Calculated properties

Calculations on GaInY2N4 (gallium indium yttrium nitride) (P2/m, #10) with GGA-PBEsol yield a mean distance from the Y site to its 6 nearest neighbours of 2.363 Å.
Calculations on Li2CdZnP2 (R3m) (+2% biaxial strain in the (0001) plane, other dimensions held) with GGA-PBEsol yield a mean distance to the nearest neighbour of 2.506 Å, a shortest distance from P to its first shell of neighbours of 2.441 Å and a longest distance from P to its first shell of neighbours of 2.687 Å.
With r²SCAN, we obtain for Zn2Ge2AsP3 (C2) (at 4.5 GPa) an electron effective mass of 0.36 electron masses.
With GGA-PBEsol, we obtain for Bi2TiCoO6 (bismuth titanium cobalt oxide) (Fm-3m, #225) a formation energy of -1.61 eV per atom.